Calculated properties

formula & space group & functional & Fe–Si nearest-neighbor distance [Å] & Zr–Si nearest-neighbor distance [Å] & Hf–Si nearest-neighbor distance [Å] \\
\hline
FeZrHfSi$_{2}$ & C2/m, #12 & DFT-r2SCAN & 2.27 & 2.70 & 2.74 \\